Computed values

At the transition-state theory on r2SCAN+rVV10 level, the etch step (*Si)3Si(OH) + HF(g) → (*Si)2SiF(OH) + *SiH (HF breaking the Si-Si back bond) on Si(111) surface with each topmost Si atom bonded to one H atom (1.15 nm² cell) (remark: this method missed its lab check on barriers) shows a log10 of the rate of crossing the barrier in s⁻¹ (from the gas at 1 Torr, per free site, 25 °C) of -19.7, a log10 of the rate of crossing the barrier in s⁻¹ (from the gas at 1 Torr, per free site, 250 °C) of -10.1, a log10 of the rate of crossing the barrier in s⁻¹ (from the gas at 1 Torr, per free site, 600 °C) of -4.9, a log10 of the rate constant of crossing the barrier in s⁻¹ (from the adsorbed state, 25 °C) of -17.3, a log10 of the rate constant of crossing the barrier in s⁻¹ (from the adsorbed state, 250 °C) of -4.9 and a log10 of the rate constant of crossing the barrier in s⁻¹ (from the adsorbed state, 600 °C) of 1.7.
According to transition-state theory on HSE06-D3(BJ)//r2SCAN+rVV10, the etch step (*O)2SiF2 + MeOH(g) → (*O)SiF2(OCH3) + *OH (MeOH breaking the Si-O back bond) on α-quartz SiO2(0001) with 9.7 geminal silanols per nm² (1.44 nm² cell) (remark: r2SCAN+rVV10 missed its lab check on barriers; a higher saddle may lie on the way) has a log10 of the rate of crossing the barrier in s⁻¹ (from the gas at 1 Torr, per free site, 250 °C) of -4.9, a log10 of the rate of crossing the barrier in s⁻¹ (from the gas at 1 Torr, per free site, 600 °C) of -2.5, a log10 of the rate constant of crossing the barrier in s⁻¹ (from the adsorbed state, 25 °C) of -10.2, a log10 of the rate constant of crossing the barrier in s⁻¹ (from the adsorbed state, 250 °C) of -1.0 and a log10 of the rate constant of crossing the barrier in s⁻¹ (from the adsorbed state, 600 °C) of 3.9.